Computed values

(111) SrF₂, reaction Sr* + 2 F* + 2 C2H6(g) → Sr vacancy + Sr(C2H5)2(g) + 2 HF(g) at a top Sr atom (originally bonded to 7 F), lateral cell area of 1.29 nm² | HSE06-D3(BJ)//r2SCAN+rVV10 (remark: r2SCAN+rVV10 missed its lab check on which materials etch) | overall reaction energy per atom removed 12.28 eV
Ir_5 cluster on hydroxylated α-Al₂O₃(0001) with 15.3 bridging OH groups per nm², most stable structure located, not reacted with the substrate | rev-vdW-DF2 (remark: the same calculation in r2SCAN+rVV10 missed its lab check; the intact adatom is only metastable) | binding energy per atom against isolated adatoms (positive if bound) 2.87 eV | energy to detach one atom as an isolated adatom 3.36 eV
wet-etch scission of the Si-N bond in the silicon-rich nitride cluster Si(SiH₃)₃-NHSiH₃ by H₃PO₄, extra explicit H2O: 3, etchant: 1 mol/L, pathway: direct, no adduct | r2SCAN-D4/SMD//B3LYP-D4 (remark: this method missed its lab check; rough, as its top isn't a saddle; ωB97M-V's Si-N barriers are far below those from measured etch rates) | Gibbs energy barrier at 25 °C (largest rise from the reactants or any minimum reached first) 65.2 kJ/mol | log10 of the Eyring rate per bond in s⁻¹ (25 °C, 1 mol/L of etchant) 1.4
gaseous ZrCp(NMe2)3, name: (cyclopentadienyl)tris(dimethylamido)zirconium | binary-encounter-Bethe (BEB) theory on G0W0 levels//ωB97X-D3(BJ) (remark: not checked against measurements) | electron-impact ionization rate coefficient (Maxwellian electrons, kT = 2 eV) 2.2e-15 m³/s | electron-impact ionization rate coefficient (Maxwellian electrons, kT = 3 eV) 1.3e-14 m³/s | electron-impact ionization rate coefficient (Maxwellian electrons, kT = 5 eV) 7.2e-14 m³/s | electron-impact ionization rate coefficient (Maxwellian electrons, kT = 10 eV) 3.3e-13 m³/s
C-type O₃Y₂, nitrogen-for-oxygen substitution neighboring an aluminum-for-yttrium substitution, charge 0, C1 symmetry, local vibrational mode: the 2nd highest of 2, mainly a stretch of O-Al | PBEsol at r2SCAN's lattice (remark: its lab check passed, but had no case like this; may lie within the host's longitudinal optical band) | harmonic wavenumber 606 cm-1
fcc-Ir Σ3 (112)/[11̄0] STGB, T = 0 K, tension along the boundary normal with fixed in-plane cell, 32-site bicrystal 2.7 Å wide at its narrowest, 13 Å boundary separation, cutoff 450 eV, ε referenced to the clean bicrystal's length | r2SCAN | distance between the Ir-Ir neighbours that the load stretches most (at 0% strain) 2.78 Å | radius of the largest void, to the nearest nucleus (at 0% strain) 2.0 Å
B₂Zr in P6/mmm, #191, diffusion of interstitial vanadium | r2SCAN (remark: not checked against measurements; may not be converged with the cell's size) | solution energy at the highest saddle (against bulk V) 11.06 eV
Ga₂O₃ (amorphous), O atom (bonded to 3 Ga; 2.49 Å from the defect) at interstitial H (charge -1; as a hydroxyl; nearest metals Ga at 2.5 Å, Ga at 2.5 Å, Ga at 2.7 Å, Ga at 2.9 Å and Ga at 3.1 Å) | HSE06 on r2SCAN geometries (remark: such values missed their lab check; a learned potential made the glass; metals trap two of the electrons) | quadrupole coupling C_Q of ¹⁷O 5.82 MHz
amorphous phase of As₂Se₃, one NH3 molecule, at the transition state in the bottleneck of one simulation cell, centered 2.03 Å from the nearest atom of the unperturbed glass, shortest contact H···Se 2.57 Å | r2SCAN+rVV10 (remark: a learned potential made the glass; a lower path may be missing) | harmonic wavenumber of the guest with the glass held still (highest mode) 3550 cm-1 | harmonic wavenumber of the guest with the glass held still (2nd highest mode) 3530 cm-1 | harmonic wavenumber of the guest with the glass held still (3rd highest mode) 3400 cm-1 | harmonic wavenumber of the guest with the glass held still (4th highest mode) 1610 cm-1 | harmonic wavenumber of the guest with the glass held still (5th highest mode) 1580 cm-1 | harmonic wavenumber of the guest with the glass held still (6th highest mode) 1000 cm-1
free-standing (110) slab of tetragonal (P42/nmc) HfO₂ with 8 cation layers, indices referred to a 3.6 × 3.6 × 5.2 Å cell, in-plane lattice parameters optimized, as-cut areas used, clean surfaces | r2SCAN+rVV10 (remark: not checked against measurements) | magnitude of the difference between its faces' vacuum levels 0.08 eV
reaction CH₄* → CH₃* + H* on Ni/Si-terminated NiSi(111) precovered with 5.2 CH₃ per nm², simulation cell of 1.16 nm² in the surface plane | rev-vdW-DF2 (remark: this method missed its lab check on clean surfaces' barriers) | activation barrier from the adsorbed reactant 1.66 eV | reverse activation barrier from the separately adsorbed products 0.72 eV | energy of the transition state relative to the gas-phase reactant 1.49 eV | energy of the transition state less that on the clean surface, both relative to the gas 0.45 eV
reaction of Zn(OH)(H₂O)₂-OIn(OH)₂(H₂O) with H2C2O4 in water breaking the Zn-O bond (cluster model of an In, Ga, Zn or Sn oxide such as IGZO or ITO), explicit solvation by 3 further H2O, 1 mol dm⁻³ etchant, mechanism in which the metal first coordinates the new ligand | LC-ωPBE-D3(BJ)/SMD//B3LYP-D4 (remark: this method missed its lab check; includes the metal's uptake of water; the metal may hold too few waters; forms with a further bridge, which can be much lower, were left out) | Gibbs energy of the reactant complex relative to the separated reactants (25 °C) -74.8 kJ/mol | Gibbs energy of the first transition state relative to the separated reactants (Zn-O forms, 25 °C) -68.2 kJ/mol | Gibbs energy of the first intermediate relative to the separated reactants (with the bond whole and a new group other than water on the metal, 25 °C) -85.1 kJ/mol | Gibbs energy of the second transition state relative to the separated reactants (Zn-O forms, 25 °C) -78.0 kJ/mol | Gibbs energy of the second intermediate relative to the separated reactants (with the bond whole and a new group other than water on the metal, 25 °C) -104.6 kJ/mol | Gibbs energy of the third transition state relative to the separated reactants (Zn-O breaks, 25 °C) -72.3 kJ/mol
Al(CH₃O)(CH₃)Cl···CH₃OH precursor complex on the gas-phase protolysis pathway to Al(CH₃O)₂Cl + CH₄, total electron spin 0 | ωB97X-D3(BJ) | entropy at 298 K and 1 bar relative to the separated reactants -157.7 J/(mol K) | total Hirshfeld charge on the first reactant's atoms -0.30 e
wurtzite GaN in P63mc, Mg on Ga's site next to S on N's site, in its lowest form at each charge | r2SCAN (remark: not checked against measurements) | lowest principal value of the elastic dipole (positive if it expands the crystal) (charge 0) 14.7 eV | middle principal value of the elastic dipole (positive if it expands the crystal) (charge 0) 19.0 eV | highest principal value of the elastic dipole (positive if it expands the crystal) (charge 0) 19.0 eV
(101) surface of α-cristobalite SiO₂ with 4.9 Q³ silanols/nm², band of the antisymmetric N-C stretch of CH3 bonded to N (mixed with the rock of CH3 bonded to N; one mode per cell) at the reacting site after the step O-Hf(C5H5)(NMe2)2* → O-HfH(C5H5)(NMe2)* + MeN=CH2 (earlier: HfCp(NMe2)3 binds at O-H and loses NMe2 as HNMe2), lateral cell size 1.6 nm² | rev-vdW-DF2 (remark: the product may have lower forms) | mean length of the stretching bonds 1.455 Å
Ta4N3 in I4/mmm, Ag migration by the interstitial mechanism, vacancy-ordered rock-salt structure | optB86b-vdW on r2SCAN geometries (remark: not checked against measurements) | migration barrier (within the (001) plane) 4.20 eV | upper bound on the migration barrier (in all three dimensions) 4.84 eV | solution energy at the highest saddle (against bulk Ag) 10.63 eV
reaction Ru(C2H5)Cp(CO)2* → Ru(CH3CH)Cp(CO)2* + H* on C₂H₅-precovered Ru(0001) (3.1 nm⁻²), simulation cell of 1.59 nm² in the surface plane | rev-vdW-DF2 (remark: this method missed its lab check on clean surfaces' barriers; the barrier may be too high, as the path starts above the reactants' lowest state; any barrier to entering the layer is left out) | energy of the transition state relative to the gas-phase reactant -1.98 eV
W substituting for Si at the Σ5 (310)[001] symmetric tilt grain boundary in fluorite CoSi2, most stable site, one solute atom per 0.89 nm² | r2SCAN | shortest W-Si distance from the solute 2.44 Å | shortest W-Co distance from the solute 2.56 Å | Bader charge of the W solute 0.50 e | Hirshfeld magnetic moment of the W solute 0.00 μB | Voronoi volume of the W solute 14.1 Å³
the gas-phase protolysis SiH(CH3)3 + PH3 → CH3Si(CH3)2PH2 + H2 | transition-state theory with Eckart tunneling on ωB97M-V//ωB97X-D3(BJ) (remark: this method missed its lab check on rates) | log10 of the rate constant in cm³ molecule⁻¹ s⁻¹ (100 °C, high-pressure limit) -48.7 | log10 of the rate constant in cm³ molecule⁻¹ s⁻¹ (200 °C, high-pressure limit) -41.5 | log10 of the rate constant in cm³ molecule⁻¹ s⁻¹ (300 °C, high-pressure limit) -36.6 | log10 of the rate constant in cm³ molecule⁻¹ s⁻¹ (400 °C, high-pressure limit) -33.0
HfO₄Zr in Pc, #7, tungsten-for-hafnium substitution neighboring a gallium-for-hafnium substitution, ordered alloy, lowest-energy configuration for each charge state | HSE06 (remark: the supercell may bias an open shell's anisotropy; not checked against measurements) | lowest principal value of the elastic dipole (positive if it expands the crystal) (charge -1, Fermi level at the valence band top) -6.2 eV | middle principal value of the elastic dipole (positive if it expands the crystal) (charge -1, Fermi level at the valence band top) -5.7 eV | highest principal value of the elastic dipole (positive if it expands the crystal) (charge -1, Fermi level at the valence band top) -0.8 eV
gaseous trifluoromethane (CHF3), C atom (bonded to H and 3 F), gas phase, single molecule | CCSD(T) with a fixed core hole on r2SCAN+rVV10 geometries | core-level C 1s binding-energy shift (relative to C bonded to 4 H in gaseous CH4) 8.36 eV
elementary step SiH₃CH₃* → CH₃* + SiH₃* on the Si-terminated tetragonal MoSi₂(112) slab bearing 19.4 Mo per nm², simulation cell of 1.24 nm² in the surface plane | harmonic transition-state theory on r2SCAN+rVV10//rev-vdW-DF2 (remark: the same calculation in rev-vdW-DF2 missed its lab check on clean surfaces' barriers) | log10 of the reaction probability per collision from the gas (300 °C) 0.0
oxygen vacancy (V_O) in amorphous aluminum tin zinc oxide with Al:Sn:Zn = 1:2:4, average over 4 sites, each O site surrounded by 1 Sn + 3 Zn | HSE06 (remark: a learned potential made the glass; not checked against measurements; the RPA puts such levels lower in energy) | transition level below conduction band (+2/0) 0.37 eV | transition level below conduction band (+2/0, after any downhill hop at each charge) 0.13 eV | transition level below conduction band (+2/0, with both charges kept at one site) 0.37 eV
diffusion of the interstitial O along the coincidence interface of C54 TiSi2(001) with N-terminated wurtzite AlN(000-1), 4 surface cells matched to 9, twisted by 0.1°, AlN under 2.5% and 1.9% strain, shortest axis taken as a and longest as c | RPBE (remark: the same calculation in r2SCAN missed its lab check; an idealized interface) | migration barrier (along [110]) 1.30 eV | migration barrier (in the plane, perpendicular to [110]) 1.30 eV | migration barrier in the easiest direction minus the bulk's 0.95 eV | migration barrier in the easiest direction minus the bulk's, plus the segregation energy -1.72 eV
pristine AlN(101̄0), C atom (in C2H5; bonded to 3 H and C) of reacted GaEt3 (split into C4H10Ga (on Al and N) and C2H5 (on Al)), coverage 1.08 × 10¹⁴ cm⁻² | PBEsol ΔSCF on r2SCAN+rVV10 geometries (remark: its lab check passed, but had no case like this; other products may be lower) | core-level C 1s binding energy (from the vacuum level of the adsorbate-free surface, calibrated to one measured line) 289.33 eV
ferroelectric LiO₃Ta, manganese-for-tantalum substitution | r2SCAN with HSE06 band edges (remark: less sure for a partly filled d or f shell; the host's gap is unsure; this method missed its lab check) | transition level above valence band (-1/-2) 3.39 eV | transition level below conduction band (-1/-2) 2.05 eV | transition level above valence band (-2/-3) 3.80 eV | transition level below conduction band (-2/-3) 1.64 eV
reaction cyclo[CH2CH2CH2CHCH2CH2CHCH]* → cod* + H* on Al/Cu-terminated η2-CuAl(001) (axes b < c < a), cod: 1,5-cyclooctadiene | RPBE//rev-vdW-DF2 | activation barrier from the adsorbed reactant 1.54 eV
anatase TiO₂ co-doped with 1 Gd and 1 Ta on Ti sites per 16 formula units, lowest in energy of the arrangements tried, cell shape and volume relaxed, space group P1 | r2SCAN+rVV10 (remark: not checked against measurements) | effective coordination number of Gd 5.8 | largest displacement of Gd from its ideal site 0.02 Å | mean bond length of Ta 1.976 Å | shortest bond of Ta 1.946 Å | effective coordination number of Ta 5.9 | largest displacement of Ta from its ideal site 0.02 Å
zinc-blende GaAs in F-43m, O on As's site, net spin 0 μB at charge +1 and 1 μB at charge 0 | DD-r2SCAN (remark: one charge is never the lowest (negative U); such values missed their lab check) | emission width at 0 K (hole capture at charge 0) 0.18 eV
clean MgO(100), ordered monolayer of the carboxylic acid C7H6O2 (R-COOH → RCOO* + H*, R = phenyl, H* on a surface anion), 3.79 molecules/nm², 2 per cell | optB88-vdW on rev-vdW-DF2 geometries (remark: this kind of calculation missed its lab check; such changes were mostly too negative) | change in work function on coating (the step in the vacuum level, with no band bending) 0.31 eV
β-Si₃N₄(0001) (NH₂: 6.0 nm⁻², NH: 6.0 nm⁻²), band of the C-C stretch of CH bonded to two C (mixed with the bend of CH bonded to two C; the 2nd highest in wavenumber of 3 such; one mode per cell) at the reacting site after the step N-H* + SiPh(OMe)3 → N-SiPh(OMe)2* + MeOH, lateral cell size 1.5 nm² | PBEsol (remark: such values missed their lab check in r2SCAN+rVV10; the product may have lower forms) | harmonic wavenumber 1284 cm-1
one extra water molecule, undissociated or as two hydroxyl groups, in amorphous Ga-Zn oxide with Ga:Zn = 2:1, relative to water vapour, EF at the CBM | HSE06 (remark: a learned potential made the glass; not checked against measurements, and a related check on crystals missed; without dispersion) | standard deviation over sites beside voids of the formation energy (charge 0, as two hydroxyls) 0.38 eV | standard deviation over sites beside voids of the formation energy (charge 0, as a whole molecule) 0.12 eV